{"formula": "LaRhGa4SiGe", "sg": "P4mm", "xc": "PET-OMat-S (machine-learned potential)", "volume [Å³ per atom]": 19.2}
{"formula": "Ba8SrCa3N4Bi4", "sg": "I4/mmm", "xc": "SevenNet-0 (machine-learned potential)", "bulk modulus [GPa]": 41}
{"formula": "monoclinic Zn2Cr3O8", "sg": "C2/m, monoclinic", "xc": "PBEsol+SOC", "density of states within about 0.4 eV of the Fermi level [states/eV per atom]": 0.493, "largest spin moment on one atom [μB]": 2.109, "largest orbital moment on one atom, in size [μB]": 0.044}
{"formula": "tetragonal Ti2VGe2", "sg": "P4/mbm, tetragonal", "case": "(1 0 1) slab, thickness t = 6.2 Å", "xc": "PBEsol", "work function [eV]": 4.06}
{"formula": "monoclinic NbSnPt2S8", "sg": "C2/m, monoclinic", "case": "neutral native Sn interstitial, 24-atom simulation cell", "xc": "HSE06", "remark": "doubtful: the average over energy may be far from the value at the Fermi level itself, and can even change the other way", "density of states within about 0.4 eV of the Fermi level [states/eV per atom]": 0.234}
{"formula": "GaAl5P6", "sg": "R3", "case": "neutral P vacancy (site 2 of 4), 48-atom cell", "xc": "r2SCAN", "net spin moment of the cell [μB]": 1, "largest spin moment on one atom [μB]": 0.193}
{"formula": "hexagonal Sc4SbS3", "sg": "P63/mmc, hexagonal", "case": "neutral antisite Sc on the Sb sublattice, 48-atom simulation cell", "xc": "r2SCAN", "mean outward shift of the defect site's first shell of neighbours [Å]": 0.176, "largest shift of a host atom [Å]": 0.214}
{"formula": "cubic TiTaCr4", "sg": "F-43m, cubic", "case": "Sc atom occupying a Ti lattice site, substitution level 1/4", "xc": "AM05", "density of states within about 0.4 eV of the Fermi level [states/eV per atom]": 0.714}